We ran r2SCAN on CuYS2 [P3m1] and found that its ΔHf is -1.6 eV/atom.